First-principles data

When C₂₄H₂₀Cd₂Cl₂N₁₂O₂ (P1̄, No. 2) is calculated with r²SCAN+rVV10, the number of electrons in occupied 2p states per N atom is 3.4, the band center ε_2p − E_VBM of occupied N states is -4.41 eV, the number of electrons in occupied 1s states per H atom is 0.6, the band center ε_1s − E_VBM of occupied H states is -6.18 eV, the number of electrons in occupied 3p states per Cl atom is 5.7 and the band center ε_3p − E_VBM of occupied Cl states is -1.38 eV.